Computed values

Formula, Space group, System, Functional, Remark, E_vac − E_CBM [eV], experiment
InGaP2, "Pmn2_1, orthorhombic", "(100) slab, 10.0 Å film", r2SCAN+D3(BJ), -, 4.2, -
HfZrC2, R-3m, "(10-10) surface, 3.8 Å film", PBEsol, -, 3.2, -
TiSiO4, "Cmmm, orthorhombic", "(010) slab, 9.4 Å film", PBEsol, -, 6.8, -
CuYOS, "R3m, rhombohedral", "(11-20) slab, 9.5 Å film", HSEsol, -, 2.2, -
Bi5SbSeTe8, -, "neutral Se-on-Te antisite (site 2 of 8) in a sheet, 30-atom cell", HSEsol, doubtful: the reference from which the result counts may be unsound, 4.6, -
CdSn5O6, "Pmm2, orthorhombic", "nanosheet, 2 layers", LDA, doubtful, 3.7, -
PbCdSSe, R3m, "(11-20) surface, 10.4 Å film", PBE, -, 3.6, -
pyrite-type PtSb2, -, "(001) slab, 6.5 Å film", r2SCAN, -, 4.5, -
ZrSnN2Cl2, "C2/m, monoclinic", "nanosheet, 2 layers", LAK, -, 5.5, -
WMoSe4, "Pmma, orthorhombic", "nanosheet, 2 layers", optB88-vdW, -, 4.1, -
GeS2, P3221, "(10-11) surface, 8.0 Å film", LDA, -, 5.7, -
Pb4S2SeTe, "R3m, rhombohedral", "(11-20) slab, 8.8 Å film", r2SCAN, -, 3.4, -
rock-salt PbTe, "Fm-3m, cubic", "(001) slab, 9.8 Å film", LDA, -, 4.2, PbTe (Fm-3m): electron affinity = 4.7 eV
AgAuIn2O4, "P-6m2, hexagonal", "(11-20) slab, 8.2 Å film", r2SCAN, -, 4.5, -
zircon-type HfSiO4, -, "(110) slab, 4.7 Å film", PBE, -, 3.9, -
TiSnS4, Imma, "(110) surface, 10.2 Å film", PBE, -, 5.4, -
2H-SiC, P63mc, "(11-20) surface, 4.6 Å film, hydrogen-capped", HSE06@PBE, -, 1.5, -
Ge3Si, P3m1, "(11-20) surface, 11.9 Å film, hydrogen-capped", PBEsol, -, 3.5, -
BiYO2Te, "I4mm, tetragonal", "(100) slab, 3.9 Å film", LDA, -, 3.1, -
Li3Cl2I, "I4/mmm, tetragonal", "(100) slab, 7.8 Å film", HSE06, -, 1.7, -
MgCd2SeTe2, "Cm, monoclinic", "(010) slab, 4.5 Å film", LAK, -, 3.3, -
Sb2Se2Te, "R3m, rhombohedral", "nanosheet, 3 layers", LDA, doubtful, 4.6, -
CuPt-ordered InAlP2, R3m, "(11-20) surface, 8.0 Å film", LDA, -, 4.4, -
In2AlN3, "Imm2, orthorhombic", "(010) slab, 10.2 Å film", PBEsol, -, 4.5, -
theta-Al2O3, -, "(100) slab, 5.8 Å film", RPBE, -, 2.6, Al2O3 (phase not stated): electron affinity = 1.35 eV
Zn2SSe, R3m, "(11-20) surface, 3.9 Å film", PBEsol, -, 3.3, -
AlN, F-43m, "(110) surface, 6.2 Å film", PBE, -, 3.1, "AlN (phase not stated): electron affinity = 1.9 eV (clean surface, approximate)"
ScAlO3, "R3c, rhombohedral", "(11-20) slab, 5.1 Å film", PBE, -, 2.8, -
CuPt-ordered Ga2PAs, "R3m, rhombohedral", "(11-20) slab, 8.0 Å film", WC, -, 4.1, -
TiNbO4, "Pnc2, orthorhombic", "(010) slab, 9.3 Å film", r2SCAN, -, 4.5, -
InGaZnO4, "R3m, rhombohedral", "(11-20) slab, 6.7 Å film", PBE0+D4, -, 4.0, -
Bi2SeTe2, -, nanosheet, PBEsol, -, 4.6, -